First-principles data

CoGe2Si2W in P4/mmm, neutral missing germanium atom (v(Ge)), relative to the pure elements, supercell of 24 atoms
functional: MACE-MPA-0 (machine-learned potential)
formation energy: -0.42 eV

Rb2NaMnH6 (rubidium sodium manganese hydride) in P-3m1
functional: DFT (r2SCAN)
formation energy: -0.22 eV/atom

Zr in Fm-3m, neutral Zr interstitial, 27-atom cell
functional: r2SCAN+SOC
density of states within about 0.4 eV of the Fermi level: 1.321 states/eV per atom

Hf3SnN2 (hafnium tin nitride) in P63/mmc, neutral missing hafnium atom (v(Hf)) (6-fold site), relative to the pure elements, supercell of 36 atoms
functional: DFT (PBEsol)
formation energy: 3.11 eV

CdGa4O7 (cadmium gallium oxide) in C2/c
functional: DFT (PBEsol)
formation energy: -1.78 eV/atom

CdHg4Se2Te3 in I-4m2, (100) surface, 6.8 Å film
functional: HSEsol
ionization energy: 5.48 eV

beta-molybdenum diboride, substitutional platinum on the molybdenum site (Pt(Mo)), site fraction 1/8
functional: hybrid DFT (HSE06)
density of states within about 0.4 eV of the Fermi level: 0.287 states/eV per atom

intermetallic PtPd5 (010) in C2/m, slab thickness = 4.1 Å
functional: TM
remark: doubtful: it includes the strain energy of another functional's geometry
surface energy: 2.22 J/m2

Zr4N5 (zirconium nitride) in C2/m, (001) slab, slab thickness = 6.8 Å
functional: hybrid DFT (HSE06)
work function: 3.59 eV

intermetallic Hf2CoAu in P21/m
functional: DFT (PBEsol)
volume: 17.3 Å³/atom

Sc2ZnO4 (scandium zinc oxide) in Fd-3m, substitutional sulfur on the oxygen site (S(O)), x_S = 12.5%
functional: mTASK
computed widest gap near the Fermi level: 3.683 eV
computed gap between filled and empty levels: 3.683 eV

Al7As2P5 in R3m, neutral missing arsenic atom (v(As)) (site 1 of 2), relative to the pure elements, supercell of 56 atoms
functional: MS0
remark: doubtful: it includes the strain energy of another functional's geometry
formation energy: 4.32 eV

intermetallic YScAgIn in F-43m, neutral missing scandium atom (v(Sc)), relative to the pure elements, supercell of 32 atoms
functional: DFT (r2SCAN)
formation energy: 1.84 eV

intermetallic ScAuZnIn in F-43m
functional: MVS
remark: doubtful
density of states within about 0.2 eV of the Fermi level: 0.316 states/eV per atom
mean Fermi velocity: 7.816 10⁵ m/s

silver astatide (AgAt) in F-43m, (110) slab, slab thickness = 7.0 Å
functional: PET-MAD-S 1.6 (machine-learned potential)
surface energy: 0.02 J/m2

intermetallic HfAuIn in Cmcm
functional: hybrid DFT (HSE06)
density of states within about 0.2 eV of the Fermi level: 0.291 states/eV per atom

WRu3Si2 (tungsten ruthenium silicide) in P4/mmm
functional: hybrid DFT (HSE06)
bulk modulus: 314 GPa

HgSe2Te, substitutional sulfur on the selenium site (S(Se)) in a sheet, site fraction 1/24
functional: HSE12
electron affinity: 3.60 eV

Zr3Ge2 (zirconium germanide) in P4/mbm
functional: PET-OMat-S (machine-learned potential)
elastic constant C44: 87.90 GPa
Poisson's ratio (Hill average): 0.238

ilmenite-type CuO3V in R-3
functional: hybrid DFT (HSE06)
computed widest gap near the Fermi level: 1.431 eV
computed gap between filled and empty levels: 1.431 eV

Ge6InTe8 in R-3, isolated sheet, layer number N = 1
functional: rev-vdW-DF2
density of states within about 0.2 eV of the Fermi level: 0.810 states/eV per atom

tetragonal ordered RbCl₀.₇₅Br₀.₂₅ in I4/mmm, tetragonal, potassium incorporated on the rubidium sublattice (next to 2 Br and 4 Cl), 1 out of 16
functional: DFT (PBEsol)
substitution energy: 0.02 eV

D022 TiAl3 in I4/mmm, Sb substituting for Ti, 11.1% Sb
functional: DFT (PBEsol)
density of states within about 0.4 eV of the Fermi level: 0.413 states/eV per atom

HfNiSi3 (hafnium nickel silicide) in Cmmm
functional: vdW-DF2
density of states within about 0.2 eV of the Fermi level: 0.200 states/eV per atom

intermetallic HfTiMoNi (110) in P4mm, slab thickness = 6.7 Å
functional: optPBE-vdW
density of states within about 0.2 eV of the Fermi level: 1.172 states/eV per atom

intermetallic MnCo2Al3 in P4/mmm
functional: hybrid DFT (HSE06)
remark: doubtful: it includes the strain energy of another functional's geometry
formation energy: -0.29 eV/atom

SrNiS2O in Cmcm
functional: DFT (r2SCAN)
formation energy: -1.30 eV/atom

SrAg4 in I4/mmm, neutral Ag vacancy (8-fold site), 25-atom cell
functional: DFT (r2SCAN)
mean outward shift of the defect site's first shell of neighbours: -0.264 Å
largest shift of a host atom: 0.876 Å

AsCdCs2H (010) in P21/m, slab thickness = 4.5 Å
functional: DFT (LDA)
electron affinity: 1.85 eV

intermetallic PdNi3 in C2/m
functional: DFT (LDA)
density of states within about 0.2 eV of the Fermi level: 1.700 states/eV per atom
mean Fermi velocity: 2.311 10⁵ m/s
spin polarisation near the Fermi level: -79.55 %
largest spin moment on one atom: 0.689 μB

intermetallic Sc2PtSn in P21/m, neutral missing scandium atom (v(Sc)) (next to 4 Pt, 5 Sc and 3 Sn), supercell of 32 atoms
functional: DFT (r2SCAN)
density of states within about 0.4 eV of the Fermi level: 0.378 states/eV per atom

Mg9Si5 in P63/m, Mn substituting for Si (site 3 of 3), 1 in 10
functional: DFT (PBEsol)
density of states within about 0.4 eV of the Fermi level: 0.349 states/eV per atom
spin polarisation near the Fermi level: -35.56 %
net spin moment of the cell: 3.593 μB
largest spin moment on one atom: 3.434 μB